Computed values

compound	space group	method	rigidity modulus [GPa]	elastic modulus (E) [GPa]
Ni6CdZnB4	C2/m	r²SCAN	80	210